Calculated properties

According to r2SCAN+rVV10, InMe3 adsorbed on bare monoclinic HfO2(-111) (coverage 0.76 per nm², intact) has a shortest interfacial C-Hf bond, adsorbate C to substrate Hf of 2.63 Å, a shortest interfacial In-O bond, adsorbate In to substrate O of 2.16 Å and a largest change in In-C bond length on adsorption of 0.141 Å.